crystal, space group, system, method, result, experiment
tetragonal NaLiBa₂H₆, "I4/mmm, tetragonal", -, GGA-PBE, lattice constant a 5.847 Å; lattice constant c 8.268 Å; density 3.649 g/cm³; mean distance to the nearest neighbour 2.175 Å; mean distance from Ba to its 12 nearest neighbours 2.925 Å, -
PbCdSTe, R3m, "As substituting for S, 25% As", GGA-PBE, lattice constant a 4.265 Å; lattice constant c 21.16 Å; mean distance from the doped site to its 6 nearest neighbours 2.925 Å; change in volume per atom 0.392 %, -
trigonal Zn₃SSeTe, "P3m1, trigonal", with +0.75% equibiaxial strain parallel to (0001) in the ordered crystal's frame, GGA-PBE, lattice constant a 4.128 Å; lattice constant c 9.995 Å, -
YCoGa5, P4/mmm, "Zr substituting for Y, 1 in 4", GGA-PBE, lattice constant a 4.204 Å; lattice constant c 6.786 Å; mean distance from the doped site to its 12 nearest neighbours 2.942 Å; change in volume per atom -1.765 %, -
α-quartz silicon(IV) oxide, "P3₂21, trigonal", -, GGA-PBE, lattice constant a 5.025 Å; lattice constant c 5.519 Å; density 2.480 g/cm³; shortest distance between two atoms 1.636 Å, "a = 4.91, c = 5.394 Å (quartz), density = 2.649 g/cm³ (α-quartz, 293 K, X-ray density)"
L12 Pt₃Al, -, "Zn_Al, 1 in every 8 substituted", GGA-PBE, lattice constant a 3.918 Å; mean distance from the doped site to its 12 nearest neighbours 2.784 Å; change in volume per atom 0.073 %, -
monoclinic MgHgZn₃S₅, "Cm, monoclinic", -, GGA-PBEsol, lattice constant a 6.740 Å; lattice constant b 3.891 Å; lattice constant c 16.21 Å, -
monoclinic TiWAl₆, "C2/m, monoclinic", -, r2SCAN meta-GGA, lattice constant a 9.205 Å; lattice constant b 3.777 Å; lattice constant c 7.628 Å, -